Simulation summary

Calculations on a 2D form of HfZrTa2Se8 with PBEsol (remark: doubtful: it includes the strain energy of another functional's geometry) yield an enthalpy of mixing from the two-dimensional end members HfTaSe4 and ZrTaSe4 of the same structure type of 0.044 meV/atom.